Simulation summary

[r2SCAN+rVV10] beta-ZrF4 (-111), ligand transfer F* + HCOOH → HCOO* + HF, which hands HCOO to a top Zr atom (originally bonded to 6 F), cell area 1.80 nm² (remark: the saddle may be that of another motion): O-Zr separation at the saddle point (bond formed in the reaction) = 1.96 Å, H-F separation at the saddle point (bond formed in the reaction) = 0.94 Å, interatomic H-O distance in the activated complex (bond cleaved by the reaction) = 2.90 Å, interatomic F-Zr distance in the activated complex (bond cleaved by the reaction) = 2.47 Å, lower bound on the imaginary frequency of the first-order saddle point = 34 cm⁻¹